## gas-phase reaction ZnCl2(PH3) → ZnCl2 + PH3
PBE0-D3(BJ) results
interatomic distance from zinc to the phosphorus atom of the leaving ligand in the reactant: 2.514 angstrom
summed Wiberg-Mayer bond order to the departing ligand: 0.22
relaxed force constant of the bond that breaks: 40 N/m
q<sub>Bader</sub>(leaving ligand) in the reactant: 0.17 e
electronic dissociation energy with fragments kept at their geometries in the reactant: 79 kJ mol⁻¹